{"formula": "cubic Y2O3", "sg": "Ia-3", "case": "Ge on Y's site next to N on O's site, charge +3, spin 1/2, on the Y site with 6 O at a mean 2.28 Å, about C1 symmetry", "xc": "r²SCAN on HSE06 geometries", "total spin population on the Ge atoms [electrons]": -0.01, "total spin population on the N atoms [electrons]": 0.71, "total spin population on the O atoms [electrons]": 0.28, "total spin population on the Y atoms [electrons]": 0.01}
{"formula": "Ge", "case": "V_{Ge}-N_{Ge} complex, expt. lattice, Q = -2, spin state S = 1/2, point symmetry ≈ Cs", "xc": "DFT-HSE06", "remark": "probably depends on the cell's size; sensitive to the k-mesh", "total spin population on the Ge atoms [electrons]": 1.00, "total spin population on the N atoms [electrons]": 0.00}
{"formula": "rutile GeO2", "sg": "P42/mnm, tetragonal", "case": "V_{O}-N_{O} complex, defect charge 0, electron spin 1/2, point symmetry close to C_2v", "xc": "DD-PBE0 on HSE06 geometries", "remark": "this charge is never the stable one", "total spin population on the Ge atoms [electrons]": 0.55, "total spin population on the N atoms [electrons]": 0.07, "total spin population on the O atoms [electrons]": 0.37}